{"formula": "Ca2Sc2CAs2", "sg": "P-6m2, no. 187", "case": "+3.6% uniaxial strain along [0001], other dimensions held", "xc": "PET-MAD-S 1.6 (machine-learned potential)", "energy relative to the unstrained structure [meV per atom]": 11.07, "uniaxial normal stress (compression negative) [GPa]": 3.934}
{"formula": "KNbO3", "sg": "Amm2", "case": "-1% uniaxial strain along [100]", "xc": "LDA", "energy relative to the unstrained structure [meV per atom]": 1.525, "uniaxial normal stress (compression negative) [GPa]": -3.881}
{"formula": "tungsten(VI) oxide", "sg": "Pm-3m, no. 221", "case": "+2.4% biaxial strain in the (001) plane, other dimensions held", "xc": "r2SCAN", "energy relative to the unstrained structure [meV per atom]": 31.69, "average in-plane normal stress (+ tensile, − compressive) [GPa]": 14.80}
{"formula": "trigonal tellurium", "sg": "P3121, no. 152", "case": "+0.75% uniaxial strain along [11-20]", "xc": "MACE-MPA-0+D3(BJ) (machine-learned potential)", "remark": "doubtful: it relaxed to a cell whose proportions differ from the given one's by over 8%", "energy relative to the unstrained structure [meV per atom]": 0.104, "uniaxial normal stress (compression negative) [GPa]": 0.153}
{"formula": "Ti2NbN3", "sg": "P-3m1, no. 164", "case": "-1.2% biaxial strain in the (0001) plane", "xc": "SevenNet-0 (machine-learned potential)", "energy relative to the unstrained structure [meV per atom]": 2.762, "average in-plane normal stress (+ tensile, − compressive) [GPa]": -3.728}
{"formula": "Mg2CdZnSe4", "sg": "P4/mmm, no. 123", "case": "-1.5% biaxial strain in the (110) plane", "xc": "r2SCAN", "energy relative to the unstrained structure [meV per atom]": 4.198, "average in-plane normal stress (+ tensile, − compressive) [GPa]": -2.198}
{"formula": "Sn2Si6C7Ge", "sg": "P3m1, no. 156", "case": "+1.6% biaxial strain in the (0001) plane", "xc": "LDA", "remark": "doubtful", "energy relative to the unstrained structure [meV per atom]": 7.453}
{"formula": "Y2Sc4InN7", "sg": "R3m, no. 160", "case": "+2% biaxial strain in the (11-20) plane", "xc": "PET-MAD-S 1.6 (machine-learned potential)", "energy relative to the unstrained structure [meV per atom]": 12.17, "average in-plane normal stress (+ tensile, − compressive) [GPa]": 7.558}
{"formula": "TaSnS4", "case": "sheet, -1.2% biaxial strain in its plane", "xc": "LDA", "remark": "doubtful", "energy relative to the unstrained structure [meV per atom]": 3.274}
{"formula": "ZrTi5N6", "sg": "C2/m, no. 12", "case": "+1.5% uniaxial strain along [100], other dimensions held", "xc": "GFN1-xTB (tight binding)", "energy relative to the unstrained structure [meV per atom]": 2.907, "uniaxial normal stress (compression negative) [GPa]": 5.435}
{"formula": "magnesium oxide", "sg": "Fm-3m, no. 225", "case": "-2.4% uniaxial strain along [111]", "xc": "r2SCAN", "energy relative to the unstrained structure [meV per atom]": 6.426, "uniaxial normal stress (compression negative) [GPa]": -8.769}
{"formula": "SiGe", "sg": "R3m", "case": "+1% biaxial strain in the (0001) plane, other dimensions held", "xc": "r2SCAN", "energy relative to the unstrained structure [meV per atom]": 2.854, "average in-plane normal stress (+ tensile, − compressive) [GPa]": 2.095}
{"formula": "Na4Cr4PAs3", "sg": "Pmm2, no. 25", "case": "+2.4% uniaxial strain along [001], other dimensions held", "xc": "PBE", "remark": "doubtful: it includes the strain energy of another functional's geometry", "energy relative to the unstrained structure [meV per atom]": -1.430}
{"formula": "FeNiB2", "sg": "Amm2, no. 38", "case": "+0.5% biaxial strain in the (001) plane", "xc": "PET-OMat-S (machine-learned potential)", "energy relative to the unstrained structure [meV per atom]": 0.538, "average in-plane normal stress (+ tensile, − compressive) [GPa]": 2.103}
{"formula": "Ti4GeSi7", "sg": "C2, no. 5", "case": "+2.4% uniaxial strain along [001]", "xc": "PET-OMat-S (machine-learned potential)", "energy relative to the unstrained structure [meV per atom]": 8.048, "uniaxial normal stress (compression negative) [GPa]": 7.098}
{"formula": "Sn3SiGe5C9", "sg": "P31m, no. 157", "case": "-2% biaxial strain in the (0001) plane", "xc": "SevenNet-0 (machine-learned potential)", "energy relative to the unstrained structure [meV per atom]": 12.16, "average in-plane normal stress (+ tensile, − compressive) [GPa]": -7.365}
{"formula": "Ga5Al2P2As5", "sg": "R3m, no. 160", "case": "+3% uniaxial strain along [1-100]", "xc": "GFN1-xTB (tight binding)", "energy relative to the unstrained structure [meV per atom]": 5.381, "uniaxial normal stress (compression negative) [GPa]": 2.514}
{"formula": "YScTa2O8", "sg": "P2, no. 3", "case": "+1% uniaxial strain along [010]", "xc": "MACE-MPA-0 (machine-learned potential)", "energy relative to the unstrained structure [meV per atom]": 0.465, "uniaxial normal stress (compression negative) [GPa]": 1.199}
{"formula": "Li4SrSe2I2", "sg": "P4/mmm, no. 123", "case": "-1% uniaxial strain along [110]", "xc": "PET-OMAD-S (machine-learned potential)", "energy relative to the unstrained structure [meV per atom]": 0.402, "uniaxial normal stress (compression negative) [GPa]": -0.449}
{"formula": "SnSi3Ge4", "sg": "Amm2, no. 38", "case": "-1.2% uniaxial strain along [010]", "xc": "GFN1-xTB (tight binding)", "energy relative to the unstrained structure [meV per atom]": 0.975, "uniaxial normal stress (compression negative) [GPa]": -1.101}
{"formula": "Pd2Au2In3Sn", "sg": "Amm2, no. 38", "case": "+2.4% uniaxial strain along [001], other dimensions held", "xc": "MACE-MPA-0 (machine-learned potential)", "energy relative to the unstrained structure [meV per atom]": 3.969, "uniaxial normal stress (compression negative) [GPa]": 2.462}
{"formula": "B1 hafnium carbide", "case": "+1% uniaxial strain along [001]", "xc": "SevenNet-l3i5 (machine-learned potential)", "energy relative to the unstrained structure [meV per atom]": 1.719, "uniaxial normal stress (compression negative) [GPa]": 4.314}
{"formula": "Pb2ZrSnO6", "sg": "Pmm2, no. 25", "case": "+3.6% biaxial strain in the (010) plane", "xc": "PET-OMAD-S (machine-learned potential)", "energy relative to the unstrained structure [meV per atom]": 23.99, "average in-plane normal stress (+ tensile, − compressive) [GPa]": 6.811}
{"formula": "HfZr3C4", "sg": "Pm-3m, no. 221", "case": "+2.4% biaxial strain in the (110) plane, other dimensions held", "xc": "PET-OMat-S (machine-learned potential)", "energy relative to the unstrained structure [meV per atom]": 24.11, "average in-plane normal stress (+ tensile, − compressive) [GPa]": 11.55}